## Mn-Au-Ag compound MnAu2Ag6 (space group P-1), uniaxially strained by -1% along [100]
HSE06 results
calculated VBM–CBM gap: 0.00 eV